First-principles data

(110) ScAgZn2 surface (space group Fm-3m), 4.5 Å film; DFT-HSE06; density of states within about 0.2 eV of the Fermi level 0.448 states/eV per atom
Ti2InN, (11-20)-cut slab, about 9 Å thick (on the ordered crystal's own axes), with Tl for the outermost In; DFT-PBEsol; mean distance to the nearest neighbour 2.241 Å; height between the outermost atoms 8.274 Å; distance from a replaced site to the nearest atom of the rest of the film 3.121 Å
(100) NbFeNiGa surface (space group I-4m2), 3.8 Å film; DFT-HSE06 (remark: doubtful: it includes the strain energy of another functional's geometry); surface energy 2.34 J/m2
(001) Ti2Ge surface (space group I4/mmm), 14.3 Å film; DFT (LDA); work function 3.92 eV
chromium diphosphide, (100)-cut slab, about 7 Å thick; PBEsol+DMFT; largest lasting moment of a d shell in the paramagnet 0.391 μB; largest instantaneous moment of a d shell 1.940 μB; mass enhancement of the quasiparticles 1.323
Ti4Si3Ge (space group P2/m); DFT-PBEsol; bulk modulus 135 GPa
ScRu6P4 (space group P-6m2), neutral H_i, 33-atom cell, from the pure elements; DFT (LDA) (remark: doubtful: it includes the strain energy of another functional's geometry); formation energy -0.13 eV
Al3InO4 (space group Amm2); DFT-HSE06; formation energy -2.22 eV/atom